Computed values

We ran r2SCAN on SrNd3Os4Si12 (strontium neodymium osmium silicide) (space group No. 44) (remark: 4f moments left out) and found that its magnetic moment is 0.00 μB per atom.